We ran HSE03 on the (010) face of Pd5NiGeSi2 (space group #38) (5.6 Å thick film) (remark: doubtful: it includes the strain energy of another functional's geometry) and found that its specific surface energy is 1.44 J m⁻².
We ran HISS on the (110) face of ScRhCuAl (space group #216) (6.5 Å thick film) (remark: doubtful: it includes the strain energy of another functional's geometry) and found that its specific surface energy is 1.49 J m⁻².
We ran WC on the (100) surface of H2InPO5 (space group P-1) (10.4 Å film) (remark: doubtful: it includes the strain energy of another functional's geometry) and found that its specific surface energy is 0.94 J m⁻².
We ran DFT-HSE06 on the (100) surface of Sr2NbO4 (space group I4/mmm) (8.0 Å film) (remark: doubtful: it includes the strain energy of another functional's geometry) and found that its specific surface energy is 0.89 J m⁻².
When the (100) face of CaPd2InGa (space group #129) (6.5 Å thick film) is calculated with DFT-r2SCAN, the specific surface energy is 0.95 J m⁻².
When the (11-20) face of ordered Ba0.5Ca0.5Ni2Ge (space group #187) (8.1 Å thick film) is calculated with HSE12s (remark: doubtful: it includes the strain energy of another functional's geometry), the specific surface energy is 1.13 J m⁻².
We ran DFT-HSE06 on the (11-20) face of iridium trioxide (space group #167) (9.6 Å thick film) (remark: doubtful: it includes the strain energy of another functional's geometry) and found that its specific surface energy is 0.61 J m⁻².
We ran DFT-r2SCAN on the (001) surface of PdNi2B (space group Cmcm) (13.3 Å film) and found that its specific surface energy is 2.20 J m⁻².
When the (110) face of ruthenium monoboride (space group #109) (7.0 Å thick film) is calculated with WC (remark: doubtful: it includes the strain energy of another functional's geometry), the specific surface energy is 3.02 J m⁻².
When the (110) surface of CoPt3Cu2 (space group Pmm2) (4.3 Å film) is calculated with EAM (force field), the specific surface energy is 2.17 J m⁻².
We ran r2SCAN+SOC on the (100) surface of TaPd3 (space group Pmmn) (6.8 Å film) (remark: doubtful: it includes the strain energy of another functional's geometry) and found that its specific surface energy is 1.92 J m⁻².
We ran DFT-HSE06 on the (110) face of Al2GeTe (space group #122) (6.3 Å thick film) and found that its specific surface energy is 0.68 J m⁻².
When the (100) face of Ba2CuO3 (space group #71) (3.8 Å thick film) is calculated with DFT-HSE06 (remark: doubtful: it includes the strain energy of another functional's geometry), the specific surface energy is 0.63 J m⁻².
We ran PET-OMat-S (machine-learned potential) on the (010) surface of In2AlSb3 (space group Imm2) (6.8 Å film) and found that its specific surface energy is 0.38 J m⁻².
When the (11-20) surface of ScO (space group R-3m) (8.2 Å film) is calculated with WC (remark: doubtful: it includes the strain energy of another functional's geometry), the specific surface energy is 1.32 J m⁻².
When the (010) face of ordered Cs0.5K0.5PtO2 (space group #38) (5.1 Å thick film) is calculated with MACE-MPA-0 (machine-learned potential), the specific surface energy is 0.13 J m⁻².
When the (100) face of rubidium calcium chloride (space group #140) (11.0 Å thick film) is calculated with DFT-r2SCAN, the specific surface energy is 0.30 J m⁻².
We ran DFT-HSE06 on the (10-10) surface of MnAl5 (space group P-62m) (4.0 Å film) (remark: doubtful: it includes the strain energy of another functional's geometry) and found that its specific surface energy is 0.60 J m⁻².
When the (001) face of CuPtBiS3 (space group #19) (18.7 Å thick film) is calculated with r2SCAN+D3(BJ)-ATM+SOC (remark: doubtful: it includes the strain energy of another functional's geometry), the specific surface energy is 0.48 J m⁻².
We ran sX-LDA on the (010) face of Cs2NH5 (space group #8) (10.9 Å thick film) (remark: doubtful: it includes the strain energy of another functional's geometry) and found that its specific surface energy is 0.19 J m⁻².
When the (110) surface of BiSO3F (space group P21/m) (7.6 Å film) is calculated with SevenNet-0 (machine-learned potential), the specific surface energy is 0.33 J m⁻².
We ran DFT-HSE06 on the (010) face of SrRh2B2 (space group #70) (7.0 Å thick film) (remark: doubtful: it includes the strain energy of another functional's geometry) and found that its specific surface energy is 1.65 J m⁻².
We ran WC on the (101) face of RuAl2 (space group #139) (14.6 Å thick film) (remark: doubtful: it includes the strain energy of another functional's geometry) and found that its specific surface energy is 2.42 J m⁻².
We ran DFT-PBEsol on the (110) face of Sc5PdNi4 (space group #123) (8.9 Å thick film) and found that its specific surface energy is 1.39 J m⁻².
When the (101) face of Zr4PtSi (space group #124) (8.3 Å thick film) is calculated with DFT-r2SCAN, the specific surface energy is 1.89 J m⁻².
We ran HISS+SOC on the (001) face of bismuth trifluoride (space group #63) (10.9 Å thick film) (remark: doubtful: it includes the strain energy of another functional's geometry) and found that its specific surface energy is 0.28 J m⁻².
We ran DFT-PBEsol on the (100) face of KSnH (space group #40) (14.0 Å thick film) and found that its specific surface energy is 0.48 J m⁻².
We ran r2SCAN+rVV10 on the (100) face of yttrium tantalate (space group #31) (5.3 Å thick film) and found that its specific surface energy is 1.36 J m⁻².
We ran DFT-HSE06 on the (001) face of LaIrGe2 (space group #63) (6.6 Å thick film) (remark: doubtful: it includes the strain energy of another functional's geometry) and found that its specific surface energy is 1.18 J m⁻².
When the (100) face of CoAl3 (space group #136) (9.3 Å thick film) is calculated with DFT-HSE06 (remark: doubtful: it includes the strain energy of another functional's geometry), the specific surface energy is 2.11 J m⁻².
We ran MS0 on the (100) face of BeTl2SiTe4 (space group #121) (4.2 Å thick film) (remark: doubtful: it includes the strain energy of another functional's geometry) and found that its specific surface energy is 0.20 J m⁻².
We ran DFT-PBEsol on the (10-10) face of ZrOsAs (space group #189) (11.3 Å thick film) and found that its specific surface energy is 2.31 J m⁻².